First-principles data

r2SCAN+rVV10 gives a free-standing α-Ga2O3(11-20) thin film (corundum, R-3c, 4 cation layers) (hkl relative to a 5.0 Å × 5.0 Å × 13.4 Å cell, unpassivated) (remark: not checked against measurements) a surface excess stress parallel to the cell edge of length 5.33 Å (positive values indicate tension) of 1.41 N/m and a τ⊥ (surface stress normal to the 5.33 Å cell edge, tension positive) of 3.76 N/m.